Calculated properties

Formula  Case  Method  Remark  Result
a-In–Ga–Zn–O with cation ratio In:Ga:Zn = 1:1:2  O atom (bonded to 1 Ga and 2 Zn; 3.65 Å from the defect) at an O vacancy holding one H (charge +1; as H on metal; the missing O was bonded to 1 Ga and 2 Zn; nearest metals Ga at 1.9 Å, Zn at 1.9 Å, Zn at 2.5 Å, Ga at 3.3 Å and Zn at 3.4 Å)  HSE06 on r2SCAN geometries  such values missed their lab check; a learned potential made the glass  oxygen-17 quadrupolar coupling C_Q -3.45 MHz
ZnF₂(110) slab  ligand transfer F* + HCOOH → HCOO* + HF, which hands HCOO to a top Zn atom (originally bonded to 5 F), 1.65 nm² slab cell  r2SCAN+rVV10  -  O-Zn separation at the saddle point (bond formed in the reaction) 2.00 Å; H-F separation at the saddle point (bond formed in the reaction) 1.11 Å; r(H-O) at the TS, bond broken 1.29 Å; F-Zn distance at the transition state, a bond that the reaction breaks, shorter of two 2.05 Å; F-Zn interatomic distance at the saddle point, longer of two bonds the reaction breaks 2.89 Å; lower limit of the imaginary vibrational frequency at the transition state 169 cm⁻¹